Calculated properties

At the DFT (r2SCAN) level, the (11-23) face of Ca$_{4}$Al$_{6}$O$_{14}$ (R3m) (remark: may be polar) shows a surface energy σ of 1.48 J m⁻².
According to DFT (r2SCAN), the (111) face of CuCoLaCaGe$_{2}$N$_{2}$ (Pmm2) (remark: on the second side of (111), N next to Ca and La, H to N) has an E$_{ads}$(dissociated NH$_{3}$, adjacent fragments, r2SCAN) of -0.54 eV.
According to hybrid DFT (HSE06), Sr3(BO3)2 (R-3c) has a calculated smallest direct gap of 6.22 eV, a D$_{calc}$ of 4.22 g/cm³ and a formation energy ΔE$_{cp}$ relative to the most competing phases of -72 meV atom⁻¹.
According to r2SCAN+rVV10, the (010) face of CuK$_{2}$P (Cmcm) has an ionisation energy I at the semilocal level of 2.95 eV and an electron affinity (semilocal DFT) of 1.65 eV.
According to r2SCAN+rVV10, LiNa$_{2}$CN$_{2}$ (P4/nmm) has an exfoliation energy of 32.9 meV Å⁻² and an exfoliation energy excluding the vdW contribution of 28.3 meV Å⁻².
At the r2SCAN+rVV10 level, HfAgCsSe$_{2}$S (P2$_{1}$/m) (elements: metals) shows a minimum anti-site pair energy of 1.77 eV.
At the DFT (r2SCAN) level, the (11-22) face of Pt$_{3}$Sm$_{3}$Ca$_{2}$ (P6$_{3}$/mcm) shows a surface energy σ of 0.79 J m⁻².
According to r2SCAN+rVV10, Cr$_{3}$Al$_{4}$Cd$_{2}$Te$_{12}$ (C2/m) (remark: the magnetic order is undecided) has a largest atomic magnetic moment of 3.44 μB and a lowest energy among non-FM spin configurations, referenced to FM of 1 meV per magnetic atom.